r²SCAN with HSE06's shift predicts that amorphous niobium titanium oxide (Ti/(Nb+Ti) = 0.39) (remark: a learned potential made the glass) has a calculated Eg (Tauc) of 4.127 eV and a n (λ = 633 nm) of 2.298.
r²SCAN with HSE06's shift gives a-Ge–Si–Te (22 at.% Ge, 25 at.% Si and 53 at.% Te) (remark: a learned potential made the glass; this method failed a lab check: Tauc gap, between like materials) a calculated Eg (Tauc) of 0.927 eV.